Simulation summary

The recoil ejection of O from the surface of fluorinated m-HfO2(001), 7.6 F nm⁻² in bridging sites (kick 25° from the outward normal at a random open azimuth to the O atom, which has 2 O-Hf bonds to the surface and lies 0.21 Å below the highest atom, 1.06 nm² cell at 0 K) was studied in RPBE on r2SCAN geometries (remark: not checked against measurements), where its E_removal (neutral O to infinite separation, unrelaxed) equals 9.17 eV.